Computed values

At the PET-OMat-S (machine-learned potential) level, rhombohedral Ir3Co4 [R3m] ([1-100] axis strained uniaxially by +1%) shows a cell volume per atom of 12.8 Å3/atom. At the r²SCAN+D3(BJ) level, monoclinic AlGaS2 [Cm] shows a cell volume per atom of 21.7 Å3/atom. At the PBEsol level, MnP-type MoAs ([010] axis strained uniaxially by +0.75%) shows a cell volume per atom of 15.9 Å3/atom. At the r²SCAN level, monoclinic Ti2ZrMoC4 [C2/m] shows a cell volume per atom of 10.8 Å3/atom. According to HSE06, Al3AuO6 [P-1] (at 6 GPa) has a cell volume per atom of 9.7 Å3/atom. According to PBEsol, monoclinic Ca2ZnNSb [P2_1/m] (under biaxial strain of +0.5% in the (100) plane) has a cell volume per atom of 21.4 Å3/atom. According to r²SCAN+rVV10, hexagonal Kr [P6_3/mmc] (under 8 GPa pressure) has a cell volume per atom of 28.2 Å3/atom. At the r²SCAN level, Cd3ZnS4 [R-3m] shows a cell volume per atom of 19.2 Å3/atom.